Calculated properties

- TaVH3 in P4/nmm, compare: mixture: RPBE against the same mixture energy in RPBE above the mixture of its competing phases 8 meV per atom
- ScZrPt2 in Fm-3m, compare: mixture: RPBE against the same mixture energy in RPBE above the mixture of its competing phases 94 meV per atom
- half-Heusler ZrRuSb, compare: mixture: RPBE against the same mixture energy in RPBE above the mixture of its competing phases 57 meV per atom
- NaCo(CO3)2 in R-3, compare: mixture: RPBE against the same mixture energy in RPBE above the mixture of its competing phases 62 meV per atom
- La3YI2O12Cl2 in P21212, compare: mixture: RPBE against the same mixture energy in RPBE above the mixture of its competing phases 50 meV per atom
- CaGa3 in Pm-3m, compare: mixture: RPBE against the same mixture energy in RPBE above the mixture of its competing phases 114 meV per atom
- Nd3ZrSb5 in P63/mcm, compare: mixture: RPBE against the same mixture energy in RPBE above the mixture of its competing phases 35 meV per atom
- SrTl3 in Pm-3m, compare: mixture: RPBE against the same mixture energy in RPBE above the mixture of its competing phases 0.0 meV per atom
- CaAu2Ge2 in I4/mmm, compare: mixture: RPBE against the same mixture energy in RPBE above the mixture of its competing phases 28 meV per atom
- NiCu5Al6 in P-3m1, compare: mixture: RPBE against the same mixture energy in RPBE above the mixture of its competing phases 53 meV per atom
- tetragonal YC2 in I4/mmm, compare: mixture: RPBE against the same mixture energy in RPBE above the mixture of its competing phases 65 meV per atom
- YNi2RhPt2 in Cmmm, compare: mixture: RPBE against the same mixture energy in RPBE above the mixture of its competing phases 19 meV per atom
- BaAl2TeI6 in P1, compare: mixture: RPBE against the same mixture energy in RPBE above the mixture of its competing phases 0.0 meV per atom
- KNaCl2 in Imma, compare: mixture: RPBE against the same mixture energy in RPBE above the mixture of its competing phases 34 meV per atom
- hexagonal PdTe, compare: mixture: RPBE against the same mixture energy in RPBE above the mixture of its competing phases 18 meV per atom
- Dy3BiGe3S12 in R3c, compare: mixture: RPBE against the same mixture energy in RPBE above the mixture of its competing phases 98 meV per atom
- Ag2TeO3 in P21/c, compare: mixture: RPBE against the same mixture energy in RPBE above the mixture of its competing phases -40 meV per atom
- cubic Laves phase CuBe2, compare: mixture: RPBE against the same mixture energy in RPBE above the mixture of its competing phases -33 meV per atom